compound	space group	system	functional	remark	result
Cu	Fm-3m	cleavage through a sheet of interstitial H in the (100) plane, 3.92 H per nm² or 1 per 4 primitive cells of the plane, neutral cell, cut between atomic planes 1.79 Å apart	r2SCAN+rVV10 on r2SCAN geometries	not checked against measurements	change in work of separation per H solute atom vs. the undoped crystal, without surface relaxation -0.52 eV; σ_max of the rigid traction–separation curve (estimated at the r²SCAN peak position) 23.2 GPa; relative change in maximum cleavage stress with respect to the pristine crystal, estimated at the separation where the r²SCAN traction peaks -8.2 %
reaction HCOOH* → HCO* + OH* on Ru(10-15) precovered with 2.2 tmm per nm²	-	1.35 nm² cell, tmm: trimethylenemethane	harmonic transition-state theory on optB88-vdW//rev-vdW-DF2	the same calculation in rev-vdW-DF2 missed its lab check on clean surfaces' barriers; the layer has a lower arrangement that the search missed; counts from the reactant's rearranged layer; the search may have missed a lower arrangement of the layer; any barrier to entering the layer is left out	log10 of the probability of reaction per impinging gas molecule at 300 °C, provided the layer does not block it 0.0
C	Fd-3m, #227	Na interstitial at the 30° Shockley partial dislocation, Burgers vector 1/6⟨112⟩, line along ⟨110⟩, glide plane (111), core structure: glide set, with its core atoms paired along the line, one defect per 10.1 Å of line	DFT-r2SCAN	this method missed its lab check in Si	binding energy to the dislocation in charge state +1 (positive = attractive) 9.10 eV; binding energy to the dislocation in charge state 0 (positive = attractive) 9.49 eV; binding energy to the dislocation in charge state -1 (positive = attractive) 9.62 eV
interstitial Ga near the interface of amorphous SiO2 on amorphous InGaZnO4 (model 2)	-	2.3 Å from interface 2 in a-SiO2, bonded to 4 O for q = +3 and to 1 O for q = +1	DFT-HSE06	one site in one model; one charge is only metastable; not converged with the cell's size; its depth differs with its charge; this method missed its lab check	Et − Ev (+3/+2), a-InGaZnO4 2.83 eV; conduction band minimum of amorphous InGaZnO4 minus the (+3/+2) charge transition level -0.21 eV; Et − Ev (+3/+2), a-SiO2 3.69 eV; conduction band minimum of amorphous SiO2 minus the (+3/+2) charge transition level 3.79 eV
In2O3 in the amorphous state	-	O atom (bonded to 4 In; 3.78 Å from the defect) at two interstitial H from a split H2 (charge 0; as one H on metal and a hydroxyl; the metals nearest to either H are In at 1.7 Å, In at 2.7 Å, In at 2.8 Å, In at 2.9 Å and In at 3.2 Å)	HSE06 on r2SCAN geometries	such values missed their lab check; a learned potential made the glass; includes a lasting rearrangement of the glass	C_Q(¹⁷O) 1.26 MHz
Ge	Fd-3m, #227	substitutional Pb on the Ge site at the 90° Shockley partial dislocation, Burgers vector 1/6⟨112⟩, line along ⟨110⟩, glide plane (111), core structure: glide set, with the double-period reconstruction, one defect per 16.1 Å of line	HSE06 on r2SCAN geometries	not checked against measurements; an electronic state is unsure	equilibrium charge state q at the dislocation core for EF = E_VBM + Eg/2 0.00 e; equilibrium charge state q in the bulk for EF = E_VBM + Eg/2 0.00 e
MoO2(acac)2 adsorbed on Mo(110) precovered with 5.7 CH3 per nm²	-	1.75 nm² cell, acac: acetylacetonate	rev-vdW-DF2	-	nearest-neighbor distance from adsorbate Mo to surface Mo 2.61 Å; d(C_ads–Mo_surf), shortest 2.24 Å; d(H_ads–Mo_surf), shortest 2.14 Å; d(O_ads–Mo_surf), shortest 2.05 Å; longest C-C bond length in the adsorbate 1.54 Å; longest intra-adsorbate Mo-O bond length 2.22 Å
hafnon (HfSiO4)	-	point defect Ni_Hf, charge 0, spin 1, about C1 symmetry, nucleus: O with 1 Si at 1.61 Å, 1 Ni at 2.02 Å and 1 Hf at 2.08 Å, 2.02 Å from the atom with the most spin	DFT-HSE06	-	¹⁷O A-tensor eigenvalue of smallest magnitude -14.2 MHz; intermediate-magnitude principal value of the ¹⁷O hyperfine tensor -14.3 MHz; ¹⁷O HFC principal value Aii (greatest in magnitude) -31.4 MHz; core-polarization contribution to the ¹⁷O isotropic hyperfine coupling constant 3.65 MHz
m-HfO2(010) with TiN(001) top and bottom electrodes and 7.5 additional O atoms per nm²	-	N atom (bonded to 5 Ti at 1.95 to 2.42 Å; 2.9 Å from the defect's centre; 0.3 Å into the electrode from the electrode's outer plane) at O on N's site (0.3 Å into the electrode from the electrode's outer plane) in a stack	PBEsol ΔSCF on r2SCAN geometries	atoms' shifts narrowly missed their lab check; one small model of the interface	N 1s CEBE (zero at EF, scale calibrated to one measured line) 396.39 eV; N 1s CLS vs. the average BE in the defect-free electrode interior -0.90 eV; initial-state part of ΔEB(N 1s) w.r.t. the mean EB of interior electrode sites with the defect absent -0.86 eV; N 1s final-state shift vs. the mean peak position in the electrode interior in the absence of the defect -0.04 eV
TS1 (Hf(OH)3-OHf(OH)3 + H3PO4, Hf–O cleavage, HfO2 cluster model, aq.)	-	no further explicit waters, etchant at 1 mol/L, a path on which the metal first binds the new group; at this point: Hf-O forms	ωB97M-V/SMD//B3LYP-D4	-	Wiberg bond index (WBI) for the Hf-O bond to the departing group 0.86; IAO partial charge of the central Hf 1.86 e; q_IAO(leaving O) -0.84 e; Hf-O Wiberg bond order (forming bond) 0.07
SiH2CH3 on Si-terminated tetragonal MoSi2(112) with 1.8 C6H6 nm⁻² preadsorbed	-	supercell area of 1.65 nm²	RPBE//rev-vdW-DF2	the same calculation in rev-vdW-DF2 missed its lab check on clean surfaces	formation energy w.r.t. CH4(g) + SiH4(g) + H2(g) 0.26 eV
H-passivated Si(001)-2×1	-	band of the twist of SiH2 bonded to two Si (one mode per cell) at the reacting site before the step H* + H* → H2(g) (with both atoms from the first of two neighbouring top atoms that aren't dimerised (SiH-H and GeH-H); each site atom also has an outer H), 2.4 nm² surface cell	r2SCAN+rVV10	not checked against measurements	absolute IR intensity A per cell (E-field perpendicular to the surface) 0.0 km/mol
surface reaction Si3H8(a) → SiH3SiHSiH3(a) + H(a) on the Si termination of NbSi2(10-12) in the presence of 13.7 preadsorbed Si atoms per nm²	-	supercell area of 1.53 nm²	RPBE//rev-vdW-DF2	the layer has a lower arrangement that the search missed; the reactant is unbound in this method, so this means little	forward activation barrier from the adsorbed reactant 0.73 eV
a-GaZnO (Ga:Zn = 2:1)	-	Ga atom (bonded to 4 O; 3.70 Å from the defect) at interstitial H (charge -1; as a hydroxyl; nearest metals Ga at 2.4 Å, Zn at 2.5 Å, Zn at 3.1 Å, Ga at 3.1 Å and Zn at 3.2 Å)	LAK on r2SCAN geometries	such values missed their lab check; a learned potential made the glass; it may ionize in a larger cell; metals trap two of the electrons; the sign means little, as η is near 1	nuclear quadrupole coupling constant C_Q of ⁷¹Ga -22.5 MHz
ferroelectric orthorhombic HfO2	-	Si_Hf–Y_Hf, charge 0, spin 1/2, about C1 symmetry, nucleus: Hf with 7 O at 2.08 to 2.34 Å, 3.38 Å from the atom with the most spin	DD-PBE0 on HSE06 geometries	a lower, rearranged state exists; the electron may be partly the host's own; the isotropic part lacks core polarization	¹⁷⁷Hf Fermi contact hyperfine interaction -10.9 MHz; axial part (A∥ − A_iso)/2 of the ¹⁷⁷Hf hyperfine tensor 0.36 MHz
isolated Re atom on substrate-free 1T-PtSe2 single layer with a cross-layer Se vacancy pair on nearest-neighbour top and bottom sites	-	-	HSE06+rVV10 on r2SCAN+rVV10 geometries	not checked against measurements; may not be converged; a trap on the path costs more to leave	penetration barrier through the sheet from the landing site 0.98 eV
wurtzite GaN	P63mc, #186	Fe_Ga–v_N, charge-state-specific ground-state geometry	DFT-HSE06	not checked against measurements	formation energy change ΔE_form of the defect in charge state 0 for a -1.5% hydrostatic change in cell volume -40 meV; formation energy change ΔE_form of the defect in charge state 0 for a +1.5% hydrostatic change in cell volume 22 meV; formation enthalpy change of the defect in charge state 0 with -2% equibiaxial strain in the (001) plane -91 meV; formation enthalpy change of the defect in charge state 0 with +2% equibiaxial strain in the (001) plane -39 meV; change in defect formation energy at -1% strain under uniaxial stress along [100] for charge state 0, most favorable orientation -10 meV; change in defect formation energy at +1% strain under uniaxial stress along [100] for charge state 0, most favorable orientation -2 meV
hydroxylated α-Al2O3 (0001) facet with bridge-bonded OH at a surface concentration of 15.3/nm²	-	C atom (in C2H7NSi; bonded to 3 H and N; one of 2 alike) of the adsorbed product of the step O-H* + O-SiH(NMe2)2* → (O)2SiH(NMe2)* + HNMe2 (earlier: SiH(NMe2)3 binds at O-H and loses NMe2 as HNMe2), adsorbed at an areal density of 0.73/nm²	r2SCAN on r2SCAN+rVV10 geometries	the product may have lower forms	net Bader charge of the carbon atom in the ground state 0.39 e; Bader charge of C with the core hole (hole charge included) -0.74 e; number of electrons gained by the adsorbate on core-hole formation from Bader analysis, which overestimates the charge transfer 0.12; highest minus lowest initial-state C 1s core-level shift (CLS) among like atoms 0.25 eV
aqueous-phase scission of the silicon–germanium bond in Si(GeH3)(SiH3)(OH)-GeH3 (a molecular model for SiGe) by the HF2⁻ ion	-	with 3 extra explicit water molecules and 1 M etchant, via an associative route	B3LYP-D4/C-PCM	this method missed its lab check; ωB97M-V's barriers for Ge and SiGe are far above those from measured etch rates	Gibbs free energy at 25 °C of the upper point relative to the lower point (points taken from the ωB97M-V barrier) 64.6 kJ mol⁻¹
amorphous 1:4:1 indium-gallium-zinc oxide	-	Ga atom (bonded to 4 O; 3.84 Å from the defect) at an O vacancy (charge 0; the missing O was bonded to 1 In and 3 Ga; nearest metals Ga at 1.5 Å, Ga at 2.0 Å, Ga at 2.4 Å, In at 2.5 Å and Ga at 3.2 Å)	LAK on r2SCAN geometries	such values missed their lab check; a learned potential made the glass	nuclear quadrupole coupling constant C_Q of ⁷¹Ga 13.9 MHz
chlorinated rutile TiO2(110), with 2.6 terminal Cl and 2.6 bridging Cl per nm²	-	Br atom (bonded to Ti of the surface; accepting an H bond from O) of reacted HBr (split into Br (on Ti) and H (on O)), coverage 0.87 per nm²	r2SCAN on r2SCAN+rVV10 geometries	other products may be lower	net Bader charge of the bromine atom in the ground state -0.51 e; Bader charge of Br with the core hole (hole charge included) 0.10 e; number of electrons gained by the adsorbate on core-hole formation from Bader analysis, which overestimates the charge transfer 0.39
oxidative addition reaction IrCl3 + Si2H6 → Ir(SiH3)2Cl3 in the gas phase	-	-	CCSD(T)//ωB97X-D3(BJ)	the same calculation in ωB97M-V missed its lab check on activation energies; strong spin-orbit coupling is left out; its basis overbinds saddles with such heavy atoms, so the barrier is probably too low	enthalpic barrier at 298 K from infinitely separated reactants along the triplet reaction path -113.9 kJ mol⁻¹
GaMe3 adsorbed on α-cristobalite SiO2(101) with 4.9 NH2 per nm²	-	coverage 0.61 per nm², intact	rev-vdW-DF2//r2SCAN+rVV10	not checked against measurements; the surface is metastable, as it has a lower form	adsorption energy (negative if bound) -0.98 eV
capacitor at V = 0 (film: wurtzite Al0.75Y0.25N (0001), both electrodes: TaC (111) with Ta termination)	-	8-cation-plane alloy slab with ordered zigzag chains of the minor cation, TaC in the NaCl structure epitaxially strained to the slab, atomically abrupt contacts, no domain walls	TASK on r2SCAN+rVV10 geometries	not checked against measurements; the electrode is strained by up to 6.2%	electric field across the film thickness (negative when opposing the polarisation) 1.7 MV/cm